[PBEsol] isolated Ag(ads) at step B (triangular microfacet) of Hf(0001) (remark: the same calculation in r2SCAN+rVV10 missed its lab check on barriers): diffusion barrier for hops on the terrace above the step = 0.103 eV, activation energy for adatom hopping along the foot of the step = 0.291 eV, activation energy for hopping down over the step edge, starting at the upper edge = 0.702 eV, EES (hopping), descent saddle relative to terrace saddle = 0.674 eV, energy barrier for an adatom at the upper step edge to descend by exchange with a step-edge atom = 0.675 eV, step-edge (Ehrlich–Schwoebel) barrier for interlayer exchange, descent saddle minus terrace saddle = 0.648 eV
[PBEsol ΔSCF on r²SCAN+rVV10 geometries] hydroxylated α-Al2O3(0001), with 15.3 bridging OH per nm², surface O atom (bonded to 2 Al, and to B of the adsorbate; 0.1 Å below the adsorbate-free surface's top heavy atom; one of 2 alike) beside the adsorbed product of the step O-H* + O-BCl2* → (O)2BCl* + HCl (earlier: BCl3 binds at O-H and loses Cl as HCl), coverage 0.73 per nm² (remark: its lab check passed, but had no case like this; the product may have lower forms): binding energy Eb of the oxygen 1s level with respect to the vacuum level of the surface without adsorbates (calibrated to one measured line) = 534.93 eV, O 1s chemical shift referenced to the substrate's own O 1s line = 0.59 eV
[LDA on r²SCAN+rVV10 geometries] free-standing (001) slab of polar orthorhombic (Pca21) HfO2 with 6 cation layers, polar axis c, 1×2 cell, with 2 × (OH⁻ added on the positive face and H⁺ added on the negative face), doped with 2 N for O and 1 O vacancy per 52 Å² cell, dopants in the outermost cation layer at the polarization's positive face (remark: not checked against measurements; includes a lasting rearrangement of the host; sensitive to the arrangement of H): doping-induced change in the vacuum level difference (positive polar surface minus negative polar surface) = 0.10 eV
[transition-state theory with Eckart tunneling on CCSD(T)//ωB97X-D3(BJ)] protolytic elimination of HI from TaClI4 + HCl to form TaCl2I3 in the gas phase (remark: the same calculation in ωB97M-V missed its lab check on rates; its basis overbinds saddles with such heavy atoms, so the barrier is probably too low): log₁₀ of the rate coefficient in cm³ molecule⁻¹ s⁻¹ at 100 °C in the high-pressure limit = -15.8, log₁₀ of the rate coefficient in cm³ molecule⁻¹ s⁻¹ at 200 °C in the high-pressure limit = -15.2, log₁₀ of the rate coefficient in cm³ molecule⁻¹ s⁻¹ at 300 °C in the high-pressure limit = -14.8, log₁₀ of the rate coefficient in cm³ molecule⁻¹ s⁻¹ at 400 °C in the high-pressure limit = -14.5
[r²SCAN+rVV10] tetragonal P4mm PbTiO3(001) ferroelectric capacitor with Pt(001) electrodes under short-circuit boundary conditions, 17 cation planes, PbO-terminated, fcc Pt strained to the film, abrupt single-domain model, Ba in place of all the outermost cations at the top interface, polarized away from the top interface (remark: not checked against measurements): P⊥(mid-film)/P⊥(bulk) = 93 %
[RPBE + harmonic transition-state theory on rescaled rev-vdW-DF2 geometries and vibrations] outward diffusion of B at the Si-terminated ZrSi2(021) surface, axes c < a < b, 1.6 B atoms/nm², from its most stable site up to 2.58 Å deep to that on the surface (remark: not checked against measurements; metastable, as a structure with a displaced host atom lies lower; the saddle leads to a state with a displaced host atom): log₁₀ k (T = 200 °C, k in s⁻¹) = 8.5, log₁₀ k (T = 300 °C, k in s⁻¹) = 9.3, log₁₀ k (T = 400 °C, k in s⁻¹) = 9.9
[r²SCAN+rVV10] low-cristobalite SiO2(101) (single-silanol coverage: 4.9 nm⁻²), band of the Si-O stretch of OH bonded to Hf and Si (one mode per cell) at the reacting site after the step O-H* + HfI4 → O-HfI3* + HI, slab model with a cell area of 1.6 nm² (remark: the product may have lower forms): mean bond distance of the stretching bonds = 1.679 Å, Cartesian interatomic force constant along the bond = 18.0 eV/Å²
[PBEsol ΔSCF on r²SCAN+rVV10 geometries] fluorinated w-ZnO(10-10), 11.9 F nm⁻², C atom (bonded to 3 H and C) of intact adsorbed acetic acid, coverage 0.75 × 10¹⁴ cm⁻² (remark: not checked against measurements; the surface is metastable, as it has a lower form): ΔBE(C 1s) vs. C bonded to 3 H and C in AcOH(g) = -0.22 eV
[PBEsol on rescaled r²SCAN geometries] Rh (Fm-3m), free-standing 2.96 nm thick (110) film, 22 atomic layers (remark: functionals differ widely on its moments): largest local magnetic moment on any atom = 0.00 μ_B
[rev-vdW-DF2] 6-atom Sn cluster on the β-Si3N4(10-10) surface terminated by 4.5 NH2 and 4.5 NH per nm², lowest-lying isomer found, unreacted with the support (remark: the same calculation in r2SCAN+rVV10 missed its lab check; may include a change of the surface itself): binding energy per atom relative to isolated adatoms (positive = bound) = 1.49 eV, energy to remove one atom from the cluster as an isolated adatom = 1.87 eV
[HSE06] w-AlN, germanium–magnesium complex (GeAl–MgAl), lowest-energy structure taken separately for each charge (remark: its two charges lie on unlike sites or axes; not checked against measurements): (+1/0) charge transition level above the VBM at -1.5% hydrostatic volume change = 0.214 eV, (+1/0) charge transition level above the VBM at +1.5% hydrostatic volume change = 0.244 eV, thermodynamic transition level ε(+1/0) relative to the valence band maximum under -2% biaxial strain in the (001) plane = 0.292 eV, thermodynamic transition level ε(+1/0) relative to the valence band maximum under +2% biaxial strain in the (001) plane = 0.149 eV, (+1/0) charge transition level above the VBM at -1% strain under uniaxial stress along [100], most favorable defect orientation = 0.244 eV, (+1/0) charge transition level above the VBM at +1% strain under uniaxial stress along [100], most favorable defect orientation = 0.210 eV
[r2SCAN] NiSi2 (#225), tungsten dopant on a nickel site (WNi) (remark: not checked against measurements): heat of solution of tungsten (references: bulk W and bulk Ni) = 2.10 eV
[r²SCAN+rVV10] hydroxylated bixbyite In2O3(111) surface with a bridging OH density of 3.4 nm⁻², reaction OH* + H2O2 → OOH* + H2O (surface group's replacement), 1.78 nm² simulation cell (remark: not checked against measurements): adsorption energy before reaction, E(adsorbed) − E(separated) = -1.52 eV, reaction energy from separated reactants to separated products = -0.41 eV, E(adsorbed products) − E(separated reactants), before desorption = -1.14 eV, desorption energy of the gas-phase product = 0.73 eV
[HSE06] monoclinic ZrO2, chlorine–tantalum complex (ClO–TaZr), charge +1, spin 1/2, on the O site with 3 Zr at a mean 2.09 Å, about C1 symmetry, nucleus: Ta with 6 O at 2.03 to 2.20 Å and 1 Cl at 2.37 Å, part of the defect and with the most spin (remark: transition-metal guests' couplings missed their lab check; much of the isotropic part may be the PAW potential's error; the PAW potential made test molecules' isotropic parts too large; the orbital term is left out, and may be large; the isotropic part lacks core polarization; in a test radical the isotropic part was over 25% off the all-electron value): Fermi contact term of the ¹⁸¹Ta hyperfine coupling = -417 MHz
[HSE06] bixbyite Sc2O3, magnesium dopant on a scandium site (MgSc), Sc site, CN = 6 (O), d_avg = 2.12 Å, M = 1 μB (q = 0), 0 μB (q = -1), metastable at q = -1 (remark: the same atoms are lower as another defect; such values missed their lab check): effective vibrational quantum ħΩ at charge 0 along the generalized coordinate Q between charge states 0 and -1 = 40 meV, reorganization energy in charge state -1, from the optimized geometry of charge state 0 = 1.36 eV, Huang-Rhys parameter for charge state -1, from the relaxed geometry of charge state 0 = 27, effective vibrational quantum ħΩ at charge -1 along the generalized coordinate Q between charge states 0 and -1 = 46 meV, PL band width W(0 K) for electron capture by the 0 state = 0.64 eV
[LAK on r²SCAN geometries] amorphous 1:1:4 indium-gallium-zinc oxide, In atom (with a share of the trapped electrons; neighbours O at 2.06, 2.09 and 2.13 Å; nearest metal Zn at 2.72 Å; 1.82 Å from the defect) at an O vacancy holding one H (charge -1; as H on metal; the missing O was bonded to 1 In and 2 Zn; nearest metals Zn at 1.6 Å, Zn at 1.8 Å, In at 1.8 Å, Zn at 2.8 Å and In at 2.9 Å) (remark: such values missed their lab check, which had only other elements; a learned potential made the glass; metals trap two of the electrons, and in HSE06 such forms are almost never as stable as charge +1): C_Q(¹¹⁵In) = -194 MHz, asymmetry parameter of the nuclear quadrupole interaction = 0.67